When ZrCp(NMe2)3 adsorbed on Ge(100)-(2×1), with one Cl on each dimer atom (coverage 0.78 per nm², reacted: split into ZrC9H17N2Cl (with Cl from the surface, unbound) and C2H6N (on Ge), 1 Zr-N bond opened) is calculated with r2SCAN+rVV10 (remark: not checked against measurements; other products may be lower), the reactive adsorption energy E_ads vs. gas-phase adsorbate (more negative = stronger binding) is -1.54 eV.
When W(CO)₆ on clean Si(100)-p(2×2) with buckled dimers (coverage 0.85 per nm², reacted: split into WC5O5 (on Si) and CO (on Si), 1 W-C bond opened) is calculated with HSE06-D3//r2SCAN+rVV10 (remark: the same calculation in r2SCAN+rVV10 missed its lab check; other products may be lower), the reactive adsorption energy E_ads vs. gas-phase adsorbate (more negative = stronger binding) is -1.94 eV.
We ran rev-vdW-DF2//r2SCAN+rVV10 on EtSH adsorbed on hydroxylated bixbyite In2O3(111), with 3.4 bridging OH per nm² (coverage 0.56 per nm², reacted: split into C2H5S (on In) and H (on O), 1 S-H bond opened) (remark: not checked against measurements; other products may be lower) and found that its reactive adsorption energy E_ads vs. gas-phase adsorbate (more negative = stronger binding) is -1.16 eV.
We ran RPBE-D3//r2SCAN+rVV10 on SiCl₄ adsorbed on the hydroxylated (-111) surface of monoclinic HfO₂ carrying 2.3 terminal OH, 2.3 bridging OH and 2.3 H₂O per nm² (coverage 0.76 per nm², reacted: split into SiCl3 (on Hf and O) and Cl (unbound), 1 Si-Cl bond opened) (remark: not checked against measurements; other products may be lower) and found that its reactive adsorption energy E_ads vs. gas-phase adsorbate (more negative = stronger binding) is -1.79 eV.
When adsorbed RuO₄ on an isolated S-deficient MoS₂ monolayer, one out of every 16 upper-face S atoms being absent (coverage 0.72 per nm², reacted: split into RuO3 (unbound) and O (on Mo), 1 Ru-O bond opened) is calculated with RPBE-D3//r2SCAN+rVV10 (remark: not checked against measurements; other products may be lower), the reactive adsorption energy E_ads vs. gas-phase adsorbate (more negative = stronger binding) is -2.46 eV.
When Ta(NMe2)5 adsorbed on amorphous Al2O3 with 7.2 OH per nm² (coverage 0.45 per nm², reacted: TaC10H31N5 (with H from the surface, on O)) is calculated with HSE06-D3//r2SCAN+rVV10 (remark: not checked against measurements; one small patch, and a learned potential made the glass; the surface is metastable, as it has a lower form; other products may be lower), the reactive adsorption energy E_ads vs. gas-phase adsorbate (more negative = stronger binding) is -1.97 eV.
We ran r2SCAN+rVV10 on BCl₃ adsorbed on amorphous SiO₂ (OSiMe3: 2.1 nm⁻², OH: 2.1 nm⁻²) (coverage 0.69 per nm², reacted: split into BCH3Cl2 (with CH3 from the surface, unbound) and Cl (on Si), 1 B-Cl bond opened) (remark: not checked against measurements; one small patch, and a learned potential made the glass; the surface is metastable, as it has a lower form; other products may be lower) and found that its reactive adsorption energy E_ads vs. gas-phase adsorbate (more negative = stronger binding) is -0.95 eV.
When SiH3(NMe2) adsorbed on Mo(110), with half a layer of O in threefold hollows (2×1) (coverage 0.89 per nm², reacted: split into SiC2H8N (on Mo and O) and H (on Mo), 1 Si-H bond opened) is calculated with vdW-DF2 (remark: not checked against measurements; other products may be lower), the reactive adsorption energy E_ads vs. gas-phase adsorbate (more negative = stronger binding) is -1.37 eV.
When the SiF₂ adsorption complex on Si₀.₅Ge₀.₅(100)-(2x1) at an hydrogen coverage of one atom per dimer atom (coverage 0.82 per nm², reacted: its Si on 1 Ge and 1 Si, inserted into a surface bond, and in the surface 1 Ge-Si bond opened) is calculated with r2SCAN+rVV10 (remark: not checked against measurements; one random arrangement of the alloy; other products may be lower), the reactive adsorption energy E_ads vs. gas-phase adsorbate (more negative = stronger binding) is -2.00 eV.
When XeF₂/CoSi₂(111), clean surface, Si-Co-Si trilayer termination (coverage 0.91 per nm², reacted: split into Xe (unbound) and 2 × F (on Si), 2 Xe-F bonds opened) is calculated with vdW-DF2 (remark: not checked against measurements), the reactive adsorption energy E_ads vs. gas-phase adsorbate (more negative = stronger binding) is -6.48 eV.
We ran r2SCAN+rVV10 on W(CO)₆ on an otherwise clean Cu(111) surface (coverage 1.14 per nm², reacted: split into WC5O5 (on Cu) and CO (on Cu), 1 W-C bond opened) (remark: this method missed its lab check; other products may be lower) and found that its reactive adsorption energy E_ads vs. gas-phase adsorbate (more negative = stronger binding) is -1.73 eV.
We ran rev-vdW-DF2//r2SCAN+rVV10 on HCl adsorbed on AlN(10-10) with one NH₂ on each top Al and one H on each top N (coverage 1.08 per nm², reacted: split into Cl (unbound) and H (on N), 1 Cl-H bond opened) (remark: not checked against measurements; other products may be lower) and found that its reactive adsorption energy E_ads vs. gas-phase adsorbate (more negative = stronger binding) is -1.42 eV.
We ran vdW-DF2 on Cl₂ on an otherwise clean W(110) surface (coverage 0.88 per nm², reacted: split into 2 × Cl (on W), 1 Cl-Cl bond opened) (remark: the same calculation in r2SCAN+rVV10 missed its lab check) and found that its reactive adsorption energy E_ads vs. gas-phase adsorbate (more negative = stronger binding) is -5.02 eV.
When HF on the hydroxylated (001) facet of anatase-phase TiO₂ carrying 4.7 terminal OH groups per nm² (coverage 0.78 per nm², reacted: split into F (on Ti) and H (on O), 1 F-H bond opened) is calculated with RPBE-D3//r2SCAN+rVV10 (remark: not checked against measurements; the real surface's reconstruction is left out; other products may be lower), the reactive adsorption energy E_ads vs. gas-phase adsorbate (more negative = stronger binding) is -0.76 eV.
When SiCl₄ adsorbed at the bare (100) facet of TiN (coverage 0.86 per nm², reacted: split into SiCl3 (on Ti) and Cl (on Ti), 1 Si-Cl bond opened) is calculated with rev-vdW-DF2 (remark: the same calculation in r2SCAN+rVV10 missed its lab check; other products may be lower), the reactive adsorption energy E_ads vs. gas-phase adsorbate (more negative = stronger binding) is -2.37 eV.
We ran rev-vdW-DF2 on SiH3(NiPr2) adsorbed on bare θ-TaN(0001), ending in Ta (coverage 1.12 per nm², reacted: split into SiC6H16N (on Ta) and H (on Ta), 1 Si-H bond opened) (remark: the same calculation in r2SCAN+rVV10 missed its lab check; the surface is metastable, as it has a lower form; other products may be lower) and found that its reactive adsorption energy E_ads vs. gas-phase adsorbate (more negative = stronger binding) is -4.45 eV.
When EtSH adsorbed on bare β-Si3N4(0001) (coverage 0.67 per nm², reacted: split into C2H5S (on N and Si) and H (on Si), 1 S-H bond opened) is calculated with rev-vdW-DF2//r2SCAN+rVV10 (remark: not checked against measurements; the surface is metastable, as it has a lower form; other products may be lower), the reactive adsorption energy E_ads vs. gas-phase adsorbate (more negative = stronger binding) is -3.15 eV.
We ran rev-vdW-DF2//r2SCAN+rVV10 on SiH4 adsorbed on GaN(0001), with OH on three in four of the top Ga atoms and H2O on the rest (coverage 0.95 per nm², reacted: split into SiOH4 (with OH from the surface, unbound) and H (on Ga), 1 Si-H bond opened) (remark: not checked against measurements; the slab has an unscreened polarization field; the surface is metastable, as it has a lower form; other products may be lower) and found that its reactive adsorption energy E_ads vs. gas-phase adsorbate (more negative = stronger binding) is -0.72 eV.
When In(NMe2)3 adsorbed on hydroxylated wurtzite ZnO(10-10), with 3.0 terminal OH, 3.0 bridging OH and 3.0 H2O per nm² (coverage 0.75 per nm², reacted: InC6H20N3O (with H2O from the surface, on O and Zn)) is calculated with r2SCAN+rVV10 (remark: not checked against measurements; counts from the monomer, though the vapour can be largely dimers; other products may be lower), the reactive adsorption energy E_ads vs. gas-phase adsorbate (more negative = stronger binding) is -2.71 eV.
We ran rev-vdW-DF2//r2SCAN+rVV10 on XeF₂ adsorbed at the bare (111) facet of Cu₂O (coverage 0.81 per nm², reacted: split into Xe (on Cu) and 2 × F (on Cu), 2 Xe-F bonds opened) (remark: not checked against measurements; the gap nearly closes, so it's sensitive to the cell and method; distant slab atoms move, so it may depend on the cell's size; the surface is metastable, as it has a lower form) and found that its reactive adsorption energy E_ads vs. gas-phase adsorbate (more negative = stronger binding) is -4.61 eV.
We ran vdW-DF2 on trisilylamine adsorbed on Ir(111), with a quarter layer of O in fcc hollows (2×2) (coverage 0.98 per nm², reacted: split into Si3NH4 (on Ir and O) and 5 × H (on Ir), 5 Si-H bonds opened) (remark: not checked against measurements; other products may be lower) and found that its reactive adsorption energy E_ads vs. gas-phase adsorbate (more negative = stronger binding) is -3.02 eV.
When HI/hydroxylated m-ZrO₂(-111), bridging OH density 4.5 nm⁻² (coverage 0.75 per nm², reacted: split into I (on Zr) and H (on O), 1 I-H bond opened) is calculated with ωB97M-V//r2SCAN+rVV10 (remark: not checked against measurements; other products may be lower), the reactive adsorption energy E_ads vs. gas-phase adsorbate (more negative = stronger binding) is -1.92 eV.
When WF₆ adsorbed at a hydroxylated β-Ga₂O₃(010) surface with 5.8 singly coordinated and 5.8 bridging OH per nm² (coverage 0.73 per nm², reacted: WOF6 (with O from the surface, on Ga)) is calculated with ωB97M-V//r2SCAN+rVV10 (remark: not checked against measurements; other products may be lower), the reactive adsorption energy E_ads vs. gas-phase adsorbate (more negative = stronger binding) is -1.79 eV.
We ran RPBE-D3//r2SCAN+rVV10 on NH2 adsorbed on 4H-SiC(0001), with one H on each top Si atom (coverage 1.02 per nm², reacted: NH3 (with H from the surface, on Si)) (remark: not checked against measurements; electrons probably enter the slab's conduction band, so it's sensitive to the cell and method; other products may be lower) and found that its reactive adsorption energy E_ads vs. gas-phase adsorbate (more negative = stronger binding) is -1.36 eV.